Calculated properties

compound & symmetry & system & method & remark & result \\
\hline
Si7C3 & R3m & +1.5% biaxial strain in the (0001) plane & GGA-PBE & doubtful & strain energy 3.413 meV atom⁻¹ \\
trigonal YbMn$_{2}$Sb$_{2}$ & P$\bar{3}$m1, no. 164 & (0001) biaxial strain, ε = -1% & SevenNet-l3i5 (machine-learned potential) & - & strain energy 0.586 meV atom⁻¹; average in-plane normal stress (+ tensile, − compressive) -0.358 GPa \\
rhombohedral SnGeSi$_{12}$ & R3m, no. 160 & (0001) biaxial strain, ε = +1.5% & r2SCAN meta-GGA & - & strain energy 6.087 meV atom⁻¹; average in-plane normal stress (+ tensile, − compressive) 3.003 GPa \\
In3AlN4 & Pc & +2% biaxial strain in the (001) plane & GGA-PBEsol & - & strain energy 8.706 meV atom⁻¹; average in-plane normal stress (+ tensile, − compressive) 5.144 GPa \\